With DFT-PBEsol, we obtain for chalcopyrite CuBSe2 (space group I-42d) an onset of strong absorption (10 per μm) of 2.434 eV, a reflectance at 589 nm of 35.04 %, a refractive index at 589 nm of 3.900, an extinction coefficient at 589 nm of 0.069, a refractive index at 193 nm of 2.568 and an extinction coefficient at 193 nm of 2.105.

Calculations on In5GaN3As3 (space group P3m1) (at 10 GPa) with DFT-PBEsol yield a volume of 15.5 Å³ per atom.

Calculations on ordered In0.5Ga0.5Se0.25Te0.75 (space group Fmm2) with DFT (LDA) (remark: doubtful: it includes the strain energy of another functional's geometry) yield a formation energy of -0.31 eV per atom.

With DFT-r2SCAN, we obtain for ordered Cd0.5Hg0.5Se0.5Te0.5 (space group Pmm2) (+1% biaxial strain in the (010) plane) a lattice constant a of 4.560 Å, a lattice constant b of 4.476 Å, a lattice constant c of 6.393 Å, a density of 6.611 g/cm³, a mean distance to the nearest neighbour of 2.732 Å and a shortest distance from Hg to its first shell of neighbours of 2.731 Å.

With DFT-PBEsol, we obtain for CrSO4 (space group C2/c) (remark: doubtful) a hole mass (harmonic mean over directions) of 3.181 m_e.

Calculations on δ-WN (space group P-6m2) (+3% uniaxial strain along [0001]) with TPSS yield a density of states within about 0.2 eV of the Fermi level of 0.538 states/eV per atom and a mean Fermi velocity of 6.999 10⁵ m/s.

With rev-vdW-DF2, we obtain for PoAsBr (space group P3m1) (remark: without LO-TO splitting) a highest zone-center phonon frequency of 202 cm⁻¹.

With DFT-PBEsol, we obtain for FePS (space group P2_1/c) a bulk modulus of 185 GPa.

With DFT-PBEsol, we obtain for Sn3Ag4Ba2P (space group P-4m2) a volume of 24.7 Å³ per atom.

With DFT-r2SCAN, we obtain for ZnTa (space group P4/nmm) a volume of 16.6 Å³ per atom.

Calculations on Mn3Ge (space group Pm-3m) (+3% uniaxial strain along [001]) with DFT-PBEsol yield a volume of 11.7 Å³ per atom.

Calculations on W3S5Se (space group P3m1) with r2SCAN+D3(BJ) yield a mean electron effective mass of 0.43 electron masses.

With DFT (LDA), we obtain for Fe3Pt4In (space group Pmmm) (on the lattice of Fe3Pt4Al) a density of states within about 0.2 eV of the Fermi level of 0.707 states/eV per atom, a spin polarisation near the Fermi level of -39.84 %, a largest spin moment on one atom of 2.778 μB, a magnetocrystalline anisotropy (positive for an easy axis) of -0.537 meV/atom, a magnetocrystalline anisotropy per volume (positive for an easy axis) of -6.498 MJ/m³ and an orbital moment of the most magnetic element of 0.062 μB.

With PBEsol+DMFT, we obtain for Al2NiV2B2 (space group Cmmm) (-3% biaxial strain in the (001) plane) a largest lasting moment of a d shell in the paramagnet of 0.248 μB, a largest instantaneous moment of a d shell of 1.819 μB and a mass enhancement of the quasiparticles of 1.248.

Calculations on InHg2AgS4 (space group Cm) with DFT-r2SCAN yield a median energy of the optical transitions of 4.008 eV.

Calculations on CsTlIn2Cl4 (space group P2/m) with DFT-PBEsol yield a calculated band gap of 2.05 eV.